First-principles data

We ran DFT-LDA on tetragonal Sc6Ru4CuAu in I4/mmm, no. 139 (+1.5% shear, axes [100] and [001]) and found that its density of states within about 0.4 eV of the Fermi level is 0.512 states/eV per atom.
When C18H8N4O2 in C2/m (at 1.5 GPa) is calculated with HSE06+D3 (remark: doubtful), the hole mass (harmonic mean over directions) is 1.686 m_e.
When orthorhombic ordered In0.5Ga0.25Al0.25Sb in Amm2, no. 38 is calculated with MACE-MPA-0 (machine-learned potential) (remark: without LO-TO splitting), the highest zone-center phonon frequency is 280 cm⁻¹.
We ran PET-OMAD-S (machine-learned potential) on trigonal Hf3ScBi2As2 in P3m1, no. 156 and found that its elastic constant C44 is 88.27 GPa, its Poisson's ratio (Hill average) is 0.279, its longitudinal speed of sound in a polycrystal is 3.922 km/s, its transverse speed of sound in a polycrystal is 2.170 km/s and its elastic Debye temperature is 256.7 K.
We ran r2SCAN meta-GGA on tetragonal Ti2MnIr2NiAl2 in P-4m2, no. 115 and found that its elastic constant C33 is 305.2 GPa, its elastic constant C44 is 131.4 GPa, its Poisson's ratio (Hill average) is 0.298, its longitudinal speed of sound in a polycrystal is 5.956 km/s, its transverse speed of sound in a polycrystal is 3.197 km/s and its elastic Debye temperature is 447.8 K.
We ran BLYP on tetragonal Rh4CuZnGa2 in P4/mmm, no. 123 (remark: doubtful: it includes the strain energy of another functional's geometry) and found that its formation energy is -0.35 eV per atom.
When ScSiSe3 in R-3 is calculated with r2SCAN+D3(BJ), the volume is 24.2 Å³ per atom.
We ran DFT (PBEsol) on tetragonal Nb2Au in I4/mcm, no. 140 and found that its volume is 17.9 Å³ per atom.
We ran r2SCAN meta-GGA on rhombohedral MoB3 in R-3m, no. 166 and found that its density of states within about 0.2 eV of the Fermi level is 0.114 states/eV per atom, its shear modulus (Hill average) is 232.3 GPa, its Young's modulus (Hill average) is 545.5 GPa, its elastic constant C11 is 625.6 GPa, its elastic constant C12 is 102.0 GPa and its elastic constant C13 is 161.6 GPa.
We ran DFT (PBEsol) on InGaAl8As4P6 in Pm (+0.75% biaxial strain in the (001) plane) and found that its volume is 22.1 Å³ per atom.
When trigonal Ga3Al3As4Sb2 in P3m1, no. 156 is calculated with r2SCAN meta-GGA, the formation energy is -0.38 eV per atom.
When rhombohedral Mg2InN in R-3m, no. 166 is calculated with r2SCAN meta-GGA, the formation energy is -0.57 eV per atom.